Simulation summary

Within r2SCAN+rVV10, a Cl atom (bonded to Mo; accepting 2 H bonds from O) of intact adsorbed MoO2Cl2 on hydroxylated monoclinic HfO2(-111), with 2.3 terminal OH, 2.3 bridging OH and 2.3 H2O per nm² (coverage 0.76 per nm²) (remark: a bond of the surface opens) is found to have a bond distance R(Cl–Mo) of 2.55 angstrom, a closest H···acceptor contact distance in hydrogen bonds received from O–H groups of 2.05 angstrom and a vertical distance above the highest heavy atom of the adsorbate-free surface of 0.8 angstrom.